When an unsupported (001) nanosheet comprising 6 cationic layers of orthorhombic Pca21-ZrO₂ (spontaneous polarization along c, positive termination gains 1 Cl⁻ and negative termination gains 1 H⁺, both per 27 Å²) is calculated with one-shot HSE06 on r2SCAN+rVV10 orbitals and geometries (remark: this method missed its lab check; sensitive to the arrangement of H; the k-mesh can miss a band edge), the bulk-referenced ionization potential of the positively polarized surface is 7.92 eV and the bulk-based ionization potential (IP) of the negative polar face is 7.61 eV.

We ran one-shot HSE06 on r2SCAN+rVV10 orbitals and geometries on a slab model of the tetragonal HfO₂ (101) surface (P42/nmc, free-standing, 5 cation layers) (1 O removed from each face of the 45 Å² slab cell with 2 F added for each one, indexed using cell edges of 3.6, 3.6 and 5.2 Å) (remark: this method missed its lab check; it may have no barrier to the lower form; only metastable; the k-mesh can miss a band edge) and found that its ionisation energy from the bulk band edge (mean of both faces) is 9.15 eV.